{"compound": "hydroxylated monoclinic HfO2(-111), with 2.3 terminal OH and 2.3 bridging OH per nm²", "system": "reaction CoCp(CO)2 → Co(C5H5)(CO)* + CO (neutral ligand's displacement), 1.31 nm² cell", "method": "transition-state theory on RPBE//r²SCAN+rVV10", "remark": "not checked against measurements; a spin crossing wasn't calculated; its electronic state is in doubt; the barrier may be largely the molecule's release from another site", "decadic logarithm of the rate per available site in 1/s, from the gas phase over the barrier, at 1 Torr and 100 °C": -24.8, "decadic logarithm of the rate per available site in 1/s, from the gas phase over the barrier, at 1 Torr and 200 °C": -19.4, "decadic logarithm of the rate per available site in 1/s, from the gas phase over the barrier, at 1 Torr and 300 °C": -15.9, "decadic logarithm of the rate per available site in 1/s, from the gas phase over the barrier, at 1 Torr and 400 °C": -13.4}
{"compound": "bare germanium (001) wafer surface, 2×1 reconstructed", "system": "reaction SiH3CH3(g) → SiH2CH3* + H* (dissociative adsorption; SiH2CH3 goes to the P atom and H to the Ge atom) at the two atoms of one dimer (bare Ge and bare P), 2.56 nm² cell", "method": "transition-state theory on rev-vdW-DF2//r²SCAN+rVV10", "remark": "r2SCAN+rVV10 missed its lab check on barriers", "decadic logarithm of the rate per available site in 1/s, from the gas phase over the barrier, at 1 Torr and 300 °C": -0.1, "decadic logarithm of the rate per available site in 1/s, from the gas phase over the barrier, at 1 Torr and 400 °C": 0.1, "decadic logarithm of the rate per available site in 1/s, from the gas phase over the barrier, at 1 Torr and 500 °C": 0.3, "log10[k(300 °C)/s⁻¹], starting from the adsorbed state": 8.1, "log10[k(400 °C)/s⁻¹], starting from the adsorbed state": 8.6, "log10[k(500 °C)/s⁻¹], starting from the adsorbed state": 9.1}
{"compound": "(101) face of α-cristobalite (SiO2) bearing 4.9 single silanols (≡Si–OH) per square nanometre", "system": "reaction O-WF5* + H2S → O-WF4(SH)* + HF (co-reactant's ligand exchange; following O-H* + WF6 → O-WF5* + HF; the grafted W is bonded to one O of the surface), 1.63 nm² cell", "method": "transition-state theory on HSE06-D3(BJ)//r²SCAN+rVV10 with a ωB97M-V cluster correction", "remark": "r2SCAN+rVV10 missed its lab check on barriers; a higher saddle may lie on the way", "decadic logarithm of the rate of passage over the barrier (s⁻¹ per empty site) starting from gas at 1 Torr and 100 °C": -11.6, "decadic logarithm of the rate of passage over the barrier (s⁻¹ per empty site) starting from gas at 1 Torr and 200 °C": -9.2, "decadic logarithm of the rate of passage over the barrier (s⁻¹ per empty site) starting from gas at 1 Torr and 300 °C": -7.7, "decadic logarithm of the rate of passage over the barrier (s⁻¹ per empty site) starting from gas at 1 Torr and 400 °C": -6.6, "base-10 log of the elementary-step rate constant, in s⁻¹, from the adsorbed initial state at 100 °C": -6.6, "base-10 log of the elementary-step rate constant, in s⁻¹, from the adsorbed initial state at 200 °C": -3.3}
{"compound": "H-terminated InN(0001) apart from the reaction site", "system": "reaction N2H4(g) + CH3* → N2H3* + CH4(g) (exchange with a surface group; the molecule's H atom bonds to the surface group's C atom, and the rest of the molecule stays on the surface) at a surface In atom, H on three top atoms in four, a neighbouring In bears H, 1.30 nm² cell", "method": "transition-state theory on rev-vdW-DF2//r²SCAN+rVV10", "remark": "not checked against measurements", "decadic logarithm of the rate per available site in 1/s, from the gas phase over the barrier, at 1 Torr and 400 °C": 2.6, "decadic logarithm of the rate per available site in 1/s, from the gas phase over the barrier, at 1 Torr and 550 °C": 2.3, "decadic logarithm of the rate per available site in 1/s, from the gas phase over the barrier, at 1 Torr and 700 °C": 2.2, "log10[k(400 °C)/s⁻¹], starting from the adsorbed state": 3.9, "log10[k(550 °C)/s⁻¹], starting from the adsorbed state": 5.5, "log10[k(700 °C)/s⁻¹], starting from the adsorbed state": 6.6}
{"compound": "Si0.5Ge0.5(100)-(2×1), with one Cl on each dimer atom", "system": "etch step (*Ge)(*Si)GeCl2 + H(g) → (*Ge)GeHCl2 + *Si• (H• breaking the Ge-Si back bond, from the Ge side; once the site has reacted with 1 Cl2), at a site with one Ge that starts bonded to Cl at 2.18, Cl at 2.27, Si at 2.44 and Ge at 2.52 Å, whose 2.44 Å bond breaks, 1.22 nm² cell", "method": "transition-state theory on r²SCAN+rVV10", "remark": "this method missed its lab check on barriers; a lower path may exist; for an etchant aimed at that atom, though a free one may go elsewhere; includes the strain of a crowded layer; one random arrangement of the alloy; semilocal DFT tends to lower or remove radicals' barriers", "log base 10 of the number of barrier crossings per second per open site from the gas at 25 °C and 1 Torr": 5.1, "log base 10 of the number of barrier crossings per second per open site from the gas at 250 °C and 1 Torr": 5.2, "log base 10 of the number of barrier crossings per second per open site from the gas at 600 °C and 1 Torr": 5.4}
{"compound": "Si(111) with a single hydrogen atom chemisorbed on each first-layer silicon atom", "system": "etch step (*Si)3Si• + C2F6(g) → (*Si)3SiF + CF3(CF2)(g) (the dangling bond taking F from C2F6), 1.15 nm² cell", "method": "transition-state theory on HSE06-D3(BJ)//r²SCAN+rVV10 with a ωB97M-V cluster correction", "remark": "r2SCAN+rVV10 missed its lab check on barriers; semilocal DFT tends to lower or remove radicals' barriers", "log base 10 of the number of barrier crossings per second per open site from the gas at 25 °C and 1 Torr": -19.7, "log base 10 of the number of barrier crossings per second per open site from the gas at 250 °C and 1 Torr": -10.2, "log base 10 of the number of barrier crossings per second per open site from the gas at 600 °C and 1 Torr": -5.0, "log base 10 of the per-second reaction rate constant of the adsorbed species at 25 °C": -10.5, "log base 10 of the per-second reaction rate constant of the adsorbed species at 250 °C": -0.4}
{"compound": "clean InAs(001)-β2(2×4)", "system": "reaction Ga(CH3)3(g) → Ga(CH3)2* + CH3* (dissociative adsorption; Ga(CH3)2 goes to the As atom and CH3 to the In atom) at a threefold atom at the trench's edge and the dimer atom that it bears (bare In and bare As), 2.96 nm² cell", "method": "transition-state theory on RPBE//r²SCAN+rVV10", "remark": "r2SCAN+rVV10 missed its lab check on barriers", "decadic logarithm of the rate per available site in 1/s, from the gas phase over the barrier, at 1 Torr and 400 °C": -3.1, "decadic logarithm of the rate per available site in 1/s, from the gas phase over the barrier, at 1 Torr and 550 °C": -2.6, "decadic logarithm of the rate per available site in 1/s, from the gas phase over the barrier, at 1 Torr and 700 °C": -2.2}
{"compound": "β-phase Si3N4 (0001) surface functionalized with fluorine at 6.0 atoms/nm² and NH at 6.0 groups/nm²", "system": "etch step (*N)2(*NH)SiF + H2O(g) → (*N)(*NH)SiF(OH) + *NH (H2O breaking the Si-N back bond (to *N)), 1.50 nm² cell", "method": "transition-state theory on rev-vdW-DF2//r²SCAN+rVV10", "remark": "r2SCAN+rVV10 missed its lab check on barriers", "log base 10 of the number of barrier crossings per second per open site from the gas at 25 °C and 1 Torr": -20.1, "log base 10 of the number of barrier crossings per second per open site from the gas at 250 °C and 1 Torr": -10.9, "log base 10 of the number of barrier crossings per second per open site from the gas at 600 °C and 1 Torr": -5.8, "log base 10 of the per-second reaction rate constant of the adsorbed species at 25 °C": -16.4, "log base 10 of the per-second reaction rate constant of the adsorbed species at 250 °C": -4.9, "log base 10 of the per-second reaction rate constant of the adsorbed species at 600 °C": 1.2}
{"compound": "fluorinated α-Al2O3(0001), with 15.3 F per nm²", "system": "ligand transfer F* + GaCl3 → Cl* + GaFCl2, which hands Cl to a top Al atom (originally bonded to 3 O and 3 F), 1.37 nm² cell", "method": "transition-state theory on rev-vdW-DF2//r²SCAN+rVV10", "remark": "r2SCAN+rVV10 missed its lab check on barriers; a surface atom is also pulled from its site; the products lie above the transition state", "log10 of the rate in s⁻¹ at which a free site reacts over the barrier with the gas at 1 Torr, 150 °C": -19.4, "log10 of the rate in s⁻¹ at which a free site reacts over the barrier with the gas at 1 Torr, 250 °C": -15.3, "log10 of the rate in s⁻¹ at which a free site reacts over the barrier with the gas at 1 Torr, 350 °C": -12.6, "log10 of the kinetic constant in s⁻¹ for the adsorbed molecule passing over the barrier at 150 °C": -11.3, "log10 of the kinetic constant in s⁻¹ for the adsorbed molecule passing over the barrier at 250 °C": -6.7, "log10 of the kinetic constant in s⁻¹ for the adsorbed molecule passing over the barrier at 350 °C": -3.6}
{"compound": "adsorbate-free GaSb(110)", "system": "reaction GeH4(g) → GeH3* + H* (dissociative adsorption; GeH3 goes to the Ga atom and H to the Sb atom) at two bonded surface atoms (bare Ga and bare Sb), 1.58 nm² cell", "method": "transition-state theory on HSE06-D3(BJ)//r²SCAN+rVV10", "remark": "r2SCAN+rVV10 missed its lab check on barriers", "decadic logarithm of the rate per available site in 1/s, from the gas phase over the barrier, at 1 Torr and 400 °C": -0.8, "decadic logarithm of the rate per available site in 1/s, from the gas phase over the barrier, at 1 Torr and 550 °C": 0.0, "decadic logarithm of the rate per available site in 1/s, from the gas phase over the barrier, at 1 Torr and 700 °C": 0.6, "log10[k(400 °C)/s⁻¹], starting from the adsorbed state": 5.2, "log10[k(550 °C)/s⁻¹], starting from the adsorbed state": 6.5, "log10[k(700 °C)/s⁻¹], starting from the adsorbed state": 7.5}
{"compound": "ScF3(100) at its sixfold site", "system": "ligand transfer F* + TiCl4 → Cl* + TiFCl3, which hands Cl to a top Sc atom (originally bonded to 6 F), 1.62 nm² cell", "method": "transition-state theory on RPBE//r²SCAN+rVV10", "remark": "r2SCAN+rVV10 missed its lab check on barriers; a higher saddle may lie on the way; a lower path may exist", "log10 of the rate in s⁻¹ at which a free site reacts over the barrier with the gas at 1 Torr, 350 °C": -3.8}
{"compound": "GaN(10-10), otherwise clean, with a single In in the closest top site of the same kind not bonded to the site", "system": "reaction NH3(g) + CH3* → NH2* + CH4(g) (exchange with a surface group; the molecule's H atom bonds to the surface group's C atom, and the rest of the molecule stays on the surface) at a surface Ga atom, a neighbouring N bears H, 1.32 nm² cell", "method": "transition-state theory on HSE06-D3(BJ)//r²SCAN+rVV10", "remark": "not checked against measurements; a higher saddle may lie on the way; the barrier may be largely the molecule's release from another site; the saddle may be that of another motion", "decadic logarithm of the rate per available site in 1/s, from the gas phase over the barrier, at 1 Torr and 700 °C": 3.1, "decadic logarithm of the rate per available site in 1/s, from the gas phase over the barrier, at 1 Torr and 900 °C": 3.2, "decadic logarithm of the rate per available site in 1/s, from the gas phase over the barrier, at 1 Torr and 1100 °C": 3.3, "log10[k(700 °C)/s⁻¹], starting from the adsorbed state": 6.6, "log10[k(900 °C)/s⁻¹], starting from the adsorbed state": 8.0, "log10[k(1100 °C)/s⁻¹], starting from the adsorbed state": 8.9}